Calculated properties

rev-vdW-DF2 gives adsorbed Ir(CH2CHCH2) on IrAl(110) (mixed Al/Ir termination, AlCl precoverage 5.9 nm⁻²) (1.02 nm² surface supercell) (remark: an adsorbed state may be short-lived) a shortest Ir–Al bond length between adsorbate and surface of 2.49 Å, a minimum Ir(ads)-Ir(surf) bond distance of 2.83 Å, a shortest C–Ir bond length between adsorbate and surface of 2.22 Å, a d_max(Ir-C) within the adsorbate of 2.18 Å, a d_max(C-H) within the adsorbate of 1.10 Å and a longest C-C bond length in the adsorbate of 1.48 Å.